ThCuNaTe3 [Cmcm] was studied in r²SCAN+rVV10, where its average Bader charge of Na equals 0.87 e, its average Bader charge of Cu equals 0.12 e, its average Bader charge of Th equals 2.02 e and its average Bader charge of Te equals -1.00 e.
LaMg2Sb2 [P-3m1] was studied in r²SCAN+rVV10 (remark: metallic, and in good metals electrons carry most of the heat), where its electronic part of the thermal conductivity (WF law, r2SCAN, 300 K) equals 12 W/mK, its bulk-to-shear modulus ratio equals 1.92, its P-wave velocity VP equals 4.30 km s⁻¹, its shear-wave speed cs equals 2.39 km s⁻¹, its Debye-averaged speed of sound equals 2.66 km s⁻¹, its Debye temp. equals 258 K and its minimum lattice contribution to the thermal conductivity equals 0.54 W/mK.
Within r2SCAN, Li4O18 [P2_1/c] is found to have a bulk-to-shear modulus ratio of 2.84, a P-wave velocity VP of 3.21 km s⁻¹, a shear-wave speed cs of 1.57 km s⁻¹, a Debye-averaged speed of sound of 1.76 km s⁻¹, a Debye temp. of 217 K and a minimum lattice contribution to the thermal conductivity of 0.60 W/mK.
Within r2SCAN, Mg2Ir3Zn3 [Amm2] is found to have a σ_abs/V for a small spherical nanoparticle in water at λ = 400–700 nm of 21 μm²/μm³ and a σ_abs/V for a small spherical nanoparticle in water at λ = 700–1350 nm of 5.7 μm²/μm³.
CsRhTe2 [R-3m] was studied in r²SCAN+rVV10, where its number of electrons in occupied 5p states per Cs atom equals 5.9, its centroid of the occupied Cs 5p PDOS (E_VBM = 0) equals -9.77 eV, its number of electrons in occupied 4d states per Rh atom equals 8.3, its centroid of the occupied Rh 4d PDOS (E_VBM = 0) equals -2.32 eV, its number of electrons in occupied 5s states per Te atom equals 1.8 and its centroid of the occupied Te 5s PDOS (E_VBM = 0) equals -11.24 eV.
IrKSi [P4/nmm] was studied in r²SCAN+rVV10, where its nearest-neighbour bond length d(Ir–Si) equals 2.38 Å and its nearest-neighbour bond length d(K–Si) equals 3.31 Å.
FeLaBN [P4/nmm] was studied in r2SCAN, where its electric field gradient (EFG) Vzz at boron nuclei equals -1.58 ×10²¹ V/m², its asymmetry parameter of the electric field gradient at B equals 0.00, its magnitude of the B quadrupole coupling constant equals 1.55 MHz, its highest B NQR frequency equals 0.775 MHz, its electric field gradient (EFG) Vzz at nitrogen nuclei equals -0.34 ×10²¹ V/m² and its asymmetry parameter of the electric field gradient at N equals 0.00.
Pd5Sb [C2/m] was studied in r2SCAN, where its 4d-projected local density of states at the Fermi level per eV per palladium atom equals 0.42, its 5s-projected local density of states at the Fermi level per eV per antimony atom equals 0.12 and its 5p-projected local density of states at the Fermi level per eV per antimony atom equals 0.35.